First-principles data

r²SCAN+rVV10 with HSE06 band edges predicts that Fm-3m Al(110) on Ia-3 Sc2O3(110) (remark: this method failed a lab check: a barrier's change between two metals on one substrate) has an electron barrier of 1.18 eV and a hole barrier of 4.51 eV. r²SCAN with HSE06 band edges gives ScSb on c-BN(001) (remark: this method failed its lab check) an electron barrier of 3.67 eV and a hole barrier of 2.11 eV. r²SCAN+rVV10 with HSE06 band edges predicts that SiGe(110) with a ZrGe(110) overlayer (remark: this method failed a lab check: a barrier's change between two metals on one substrate) has an electron barrier of 0.39 eV and a hole barrier of 0.62 eV. r²SCAN+rVV10 with HSE06 band edges gives the MoSi2(110)/monolayer phosphorene contact (remark: this method failed a lab check: a barrier's change between two contacts, against spectra) an electron barrier of 0.524 eV and a hole barrier of 0.994 eV. r²SCAN with hybrid band edges predicts that a Sc0.6Ti0.4O1.7/monolayer MoS2 gate stack (remark: a learned potential made the glass; this method failed its lab check) has an electron barrier of 1.557 eV and a hole barrier of 1.588 eV. r²SCAN with HSE06 band edges predicts that Eu on AlAs(001) (remark: this method failed a lab check: a barrier's change between two contacts on one III–V crystal; this method failed a lab check: a barrier's change between two nitrides or other such compounds on Si or Ge) has an electron barrier of 0.41 eV and a hole barrier of 1.58 eV. r²SCAN with HSE06 band edges gives a TiB/InAs(001) stack (remark: this method failed its lab check) an electron barrier of -0.16 eV and a hole barrier of 0.41 eV. r²SCAN+rVV10 with HSE06 band edges gives TiO2(100) [P4_2/mnm] with a TaSi2(10-11) overlayer (remark: this method failed a lab check: a barrier's change between two metals on one substrate) an electron barrier of 0.45 eV and a hole barrier of 2.93 eV.